According to r2SCAN, the Mo interstitial (Mo_i) in rhombohedral LaAlO3 (remark: the guest may have taken a host atom's site) has a net atomic charge of Mo from Bader analysis, defect charge state +6 of 2.87 e, a net atomic charge of Mo from Bader analysis, defect charge state +5 of 2.60 e and a net atomic charge of Mo from Bader analysis, defect charge state +4 of 2.29 e.
According to r²SCAN+rVV10, interstitial Mo in orthorhombic Sb2Se3 [Pnma] has a net atomic charge of Mo from Bader analysis, defect charge state -4 of 0.58 e.
According to r²SCAN+rVV10, Mo at the Bi position (MoBi) in rhombohedral Bi2Se3 [R-3m] has a net atomic charge of Mo from Bader analysis, defect charge state +3 of 1.42 e, a net atomic charge of Mo from Bader analysis, defect charge state +2 of 1.37 e, a net atomic charge of Mo from Bader analysis, defect charge state +1 of 1.32 e and a net atomic charge of Mo from Bader analysis, defect charge state 0 of 1.22 e.